- PtNi6Cu (space group P4/mmm): PBEsol total magnetic moment per atom 0.46 μ_B/atom
- magnesium lanthanum molybdenum oxide MgLa$_{2}$MoO$_{6}$ (space group R$\bar{3}$): LDA+U total magnetic moment per atom 0.20 μ_B/atom
- VMn2Si (space group P4/mmm), +3% biaxial strain in the (001) plane, other dimensions held: PBEsol total magnetic moment per atom 0.23 μ_B/atom
- vanadium(III) bromide (space group C2/m), antiferromagnetic order between adjacent (100) planes: HSE06+D3(BJ) total magnetic moment per atom 0.00 μ_B/atom
- Nb5CrN6 (space group C2/m): r2SCAN (remark: not the ground state) total magnetic moment per atom 0.25 μ_B/atom
- Pt7Ni (space group Fm-3m): r2SCAN total magnetic moment per atom 0.42 μ_B/atom
- intermetallic NbFe$_{4}$Rh (space group F$\bar{4}$3m), parallel magnetic moments: HSE06 total magnetic moment per atom 1.77 μ_B/atom
- UAl3 (space group Pm-3m): HSEsol (remark: not the ground state) total magnetic moment per atom 0.69 μ_B/atom